Calculated properties

Calculations on an In atom (neighbours O at 2.13, 2.14, 2.15, 2.27 and 2.28 Å; H at 1.90 Å; nearest metal Ga at 3.12 Å; 1.9 Å from the defect) at interstitial H (charge -1; as H on metal; nearest metals In at 1.9 Å, Zn at 1.9 Å, Zn at 2.5 Å, In at 3.2 Å and In at 3.3 Å) in amorphous InGaZnO4 (cooled at 3 K/ps) with HSE06 on r2SCAN geometries (remark: such values missed their lab check, which had only other elements; a learned potential made the glass; usually not the lowest form at this charge; includes a lasting rearrangement of the glass) yield a ¹¹⁵In quadrupolar coupling constant C_Q of 107 MHz and a quadrupolar asymmetry parameter η$_Q$ of 0.79.